Calculated properties

According to MACE-MPA-0 (machine-learned potential), FeSn4 (space group P4/mcc) ((001) in-plane biaxial strain of +1%) has a volume per atom of 24 Å3/atom.
According to MGGAC, IrPt4Ag3 (space group P3m1) has a density of states within about 0.2 eV of the Fermi energy of 0.874 states/eV per atom and an electron spin polarization in an energy window around E_F of -3.62 %.
At the GGA-PBEsol level, Ru5CoNi2 (space group I4/mmm) (at 8 GPa) shows a volume per atom of 12 Å3/atom.
According to HSE06 hybrid DFT, U2CoS5 (space group C2/c) (+1.5% biaxial strain in the (001) plane) (remark: doubtful) has a calculated band gap of 1.1 eV.
According to rev-vdW-DF2, H2Hg2O3 (space group P-3m1) has a calculated band gap of 0.0 eV.
At the r2SCAN meta-GGA level, Pd4In3Sn2Sb (space group P3m1) shows a lattice constant a of 4.284 Å, a unit-cell parameter c of 13.45 Å, a calculated density of 8.774 g/cc and a mean distance to the closest neighbouring atom of 2.732 Å.
At the optB86b-vdW level, HfNbLiCuSn4 (space group Pmm2) shows a reflectance R at λ = 589 nm of 56.62 %, an index of refraction at 589 nm of 3.593, an extinction coefficient k at 589 nm of 3.470, an index of refraction at 193 nm of 0.958 and an extinction coefficient k at 193 nm of 2.605.
At the BEEF-vdW level, Bi8Te3 (space group R-3m) (at 8 GPa) shows a volume per atom of 32 Å3/atom.
At the r2SCAN meta-GGA level, In4SnS4 (space group Pa-3) (with the lattice vectors of In4SnSe4) shows a calculated smallest direct gap of 1.434 eV.
At the MS-PBEl level, Ge7Si5 (space group Pm) shows a volume per atom of 22 Å3/atom.
At the PBEsol+DMFT level, HfCuF6 (space group R-3m) (on the lattice of HfAgF6) shows a largest long-lived d-shell local moment in the paramagnetic state of 0.957 Bohr magnetons and a highest instantaneous on-site magnetic moment of the d electrons of 0.981 Bohr magnetons.
According to mBEEF, InGa3BAs5 (space group R3m) has a density of states within about 0.2 eV of the Fermi energy of 0.026 states/eV per atom.
At the r2SCAN meta-GGA level, Ru3Al4 (space group R-3m) shows a density of states within about 0.2 eV of the Fermi energy of 0.411 states/eV per atom.
At the rMS-RPBEl level, Ca4N2HBr (space group R-3m) shows a volume per atom of 19 Å3/atom.
At the r2SCAN meta-GGA level, Ba5Sb2OSe (space group P4/mmm) shows a volume per atom of 37 Å3/atom.
At the r2SCAN+D3(BJ) level, C4N5Se3 (space group P-1) (under an applied pressure of 4.5 GPa) shows a volume per atom of 13 Å3/atom.
According to OFR2, Zn3Se2Te (space group P3m1) has a volume per atom of 24 Å3/atom.
According to MN15, CsCrTe2 (space group R3m) has a calculated band gap of 1.7 eV.
At the BEEF-vdW level, Au2AgCu2Sn2 (space group C2/m) (remark: doubtful: it includes the strain energy of another functional's geometry) shows a formation energy of 0.0 eV/atom.
According to r2SCAN meta-GGA, SrHOF (space group P63mc) (+4.5% shear strain between [1-100] and [11-20]) has an effective mass of electrons of 0.50 mₑ.
At the r2SCAN meta-GGA level, SrCaTi2O6 (space group I-42m) (with the lattice vectors of SrCaHf2O6) (remark: doubtful) shows a hole effective mass m_h* harmonically averaged over directions of 1.770 mₑ.
At the MS-PBEl level, WRu3O8 (space group C2/m) (at 5 GPa) shows a calculated band gap of 0.0 eV.
At the HSE06 hybrid DFT level, MnCoNi14 (space group Amm2) (-3.6% uniaxial deformation along [010]) shows a calculated band gap of 0.0 eV.
At the WC level, ordered Hf0.25Ti0.75Se2 (space group C2/m) (under an applied pressure of 2 GPa) shows a density of states within about 0.4 eV of the Fermi energy of 0.290 states/eV per atom.